Ce2CoSb4 (P-4m2), (101) face by r2SCAN+rVV10 -> surface formation energy 1.02 J m⁻²
Ba3Ir2O9 (R-3c), (10-14) face by DFT-r2SCAN -> surface formation energy 0.67 J m⁻²
CsHgHF6 (Cm), (20-1) face by DFT-r2SCAN (remark: may be polar) -> surface formation energy 0.11 J m⁻²
Y3SiN2 (P6_3/mmc), (20-21) face by DFT (LDA) -> surface formation energy 1.36 J m⁻²
Sr2Bi3 (Pnna), (210) surface by DFT-r2SCAN -> surface formation energy 0.44 J m⁻²
Cr2Si2O7 (C2/m), (111) face by DFT-r2SCAN -> surface formation energy 1.26 J m⁻²
Ti4VSi3 (P-31m), (10-11) face by DFT-r2SCAN -> surface formation energy 2.39 J m⁻²
MnBe2 (P6_3/mmc), (0001) face by DFT-r2SCAN -> surface formation energy 2.62 J m⁻²
ZrPt2In7 (I4/mmm), (114) face by DFT-r2SCAN -> surface formation energy 0.89 J m⁻²
Cd2Ti3O8 (P63mc), (10-10) surface by DFT-r2SCAN -> surface formation energy 0.96 J m⁻²
CsSbF6 (R-3), (01-12) surface by DFT-r2SCAN -> surface formation energy 0.14 J m⁻²
Ca5Sn2As6 (Pbam), (100) face by DFT-r2SCAN (remark: may be polar) -> surface formation energy 0.64 J m⁻²
Ca2Fe2Ni15 (R-3m), (10-11) face by DFT-r2SCAN -> surface formation energy 1.74 J m⁻²
Mn8FeNi9Al18 (C2/m), (110) face by DFT-r2SCAN -> surface formation energy 1.93 J m⁻²
Mg2AgAl (Fm-3m), (331) face by DFT-r2SCAN -> surface formation energy 0.78 J m⁻²
brunogeierite (Fe2GeO4), (110) face by DFT-r2SCAN (remark: may be polar) -> surface formation energy 0.76 J m⁻²
NdPd2Si (Pnma), (101) face by DFT-r2SCAN -> surface formation energy 1.25 J m⁻²
ZnMnFe4O8 (F-43m), (311) face by DFT-r2SCAN (remark: may be polar) -> surface formation energy 1.30 J m⁻²
Co4Ir (I4/m), (120) face by DFT-r2SCAN -> surface formation energy 2.57 J m⁻²
Ba2Cu2HfSe5 (C2/m), (10-1) face by r2SCAN+rVV10 -> surface formation energy 0.43 J m⁻²
InAlO2 (Pbca), (010) face by DFT-r2SCAN -> surface formation energy 0.69 J m⁻²
spinel La2CdSe4, (100) face by r2SCAN+rVV10 -> surface formation energy 0.52 J m⁻²
Ti6PtBi (Pm-3), (321) face by DFT-r2SCAN -> surface formation energy 1.83 J m⁻²
Ti6CN (P-31c), (2-1-12) surface by DFT-PBEsol -> surface formation energy 2.25 J m⁻²